DFT results

Crystal  Space group  System  Functional  Remark  Workfunction [eV]
(1 1 0)-oriented IrCoCdSi surface  P4mm, No. 99  d_slab = 6.0 Å  r2SCAN  doubtful  4.6